Simulation summary

r2SCAN+rVV10 gives the reaction Ru(tmm)(CO)3 → C7H5O3Ru* + H* (by C-H scission; Ru(tmm)(CO)3 = tricarbonyl(trimethylenemethane)ruthenium) at a full inhibitor layer of (dimethylamino)dimethyl(octyl)silane (bound by SiMe2(nOct)(NMe2) → SiC12H28N* + ½ H2; 1.9 per nm²) on clean (0001) surface of ruthenium (1.57 nm² cell) (remark: an unconfirmed saddle) a Bader charge of the reacting Ru atom at the transition state of 0.11 e, a Bader charge of the reacting C atom at the transition state of -0.26 e and a Bader charge of the reacting H atom at the transition state of -0.05 e.